Simulation summary

Crystal; Symmetry; Case; Functional; Remark; Result; measured
Ag3 Li1 Sc4; P4/mmm; -; AM05; -; near-Fermi-level density of states (DOS, window half-width ≈ 0.2 eV) 0.957 states/eV per atom; -
SrPd2SnP; I4mm; -2.4% biaxial strain in the (001) plane; r2SCAN meta-GGA; -; V/N 20 Å3/atom; -
Al1 Cu4 Ti5; P4/mmm; -; DFT (PBEsol); without LO-TO splitting; highest-frequency Γ mode without LO–TO splitting 320 cm^-1; -
Ir1 Se4 V1; C2/m; -; rev-vdW-DF2; -; formation energy from the elements -0.4 eV atom⁻¹; -
Ba1 O8 Pt4; R-3m; -; DFT (PBEsol); -; V/N 16 Å3/atom; -
Sc3P2Bi; P63/mmc; -4.5% uniaxial strain along [0001]; rSCAN; doubtful: the average over energy may be far from the value at the Fermi level itself, and can even change the other way; near-Fermi-level density of states (DOS, window half-width ≈ 0.4 eV) 0.337 states/eV per atom; -
Co3 Fe1 Ni2; Amm2; -; PBEsol+DMFT; -; "max. long-lived d moment (PM state) 1.624 μ_B; largest instantaneous d-electron local moment 2.307 μ_B; ratio of the quasiparticle effective mass to the band mass 2.376"; -
TiWO5; Pmc21; +1.5% uniaxial strain along [100], other dimensions held; DFT (PBEsol); -; computed Eg (direct) 0.707 eV; -
B1 La2 Pd4 Pt2; I4/mmm; -; PET-MAD-S 1.6 (machine-learned potential); -; formation energy from the elements -0.9 eV atom⁻¹; -
UNi2Al3; P6/mmm; -; HISS; not the ground state; computed electronic band gap 0.0 eV; band gap 0 eV (hexagonal, a metal, no gap)
SiBi4Te7; P-3m1; at 2 GPa; r2SCANh; -; computed Eg (direct) 0.861 eV; -
A15 Nb3Ir; -; +0.5% strain applied along the [111] axis; r2SCAN meta-GGA; -; "near-Fermi-level density of states (DOS, window half-width ≈ 0.2 eV) 0.601 states/eV per atom; strain energy Es 0.245 meV/atom; σ (uniaxial, tension positive) 1.143 GPa"; -
C8H6Te2; P2_1/c; -; r2SCAN meta-GGA; -; computed Eg (direct) 2.289 eV; -
ordered In0.2Al0.8As0.2P0.2Sb0.6; P1; P1 atomic arrangement with 80% mixed pairs; MS1; -; conduction-band effective mass 0.31 m_e; -
H6 Ra1 Sn1; R-3; -; r2SCAN meta-GGA; -; Debye temperature from elastic wave velocities 254.4 K; -
ordered Hf0.25Zr0.25Ti0.5Se2; -; nanosheet, +0.5% in-plane uniaxial strain perpendicular to the shortest lattice vector; PET-OMAD-S (machine-learned potential); -; "strain energy Es 0.203 meV/atom; in-plane uniaxial stress (+ tensile, − compressive) 0.323 N/m"; -